SevenNet-0 (machine-learned potential) gives ordered Mg<sub>0.75</sub>Hg<sub>0.25</sub>O (P2/m, monoclinic) a shear modulus (Hill average) of 45.83 GPa, a Young's modulus (Hill average) of 124.5 GPa, a Poisson's ratio (Hill average) of 0.358, a longitudinal speed of sound in a polycrystal of 5.741 km/s, a transverse speed of sound in a polycrystal of 2.699 km/s and an elastic Debye temperature of 405.0 K. PBE+D3(BJ) gives aluminium phosphate (I-4, tetragonal) a shear modulus (Hill average) of 22.10 GPa, a Young's modulus (Hill average) of 50.03 GPa, an elastic constant C11 of 62.84 GPa, an elastic constant C12 of -21.29 GPa and an elastic constant C13 of 18.17 GPa. When AlPO4 (berlinite, P3121) is measured, the shear modulus is 33 GPa (298 K, isotropic average, constant electric field). SevenNet-l3i5 (machine-learned potential) predicts that Sn<sub>2</sub>Zn<sub>3</sub>O<sub>5</sub> (Imm2, orthorhombic) has a shear modulus (Hill average) of 12.24 GPa, a Young's modulus (Hill average) of 32.00 GPa, a Poisson's ratio (Hill average) of 0.307, a longitudinal speed of sound in a polycrystal of 2.950 km/s, a transverse speed of sound in a polycrystal of 1.557 km/s and an elastic Debye temperature of 202.0 K. r2SCAN gives ilmenite-type magnesium metagermanate a shear modulus (Hill average) of 107.9 GPa, a Young's modulus (Hill average) of 271.8 GPa, an elastic constant C11 of 382.7 GPa, an elastic constant C12 of 144.8 GPa and an elastic constant C13 of 86.41 GPa.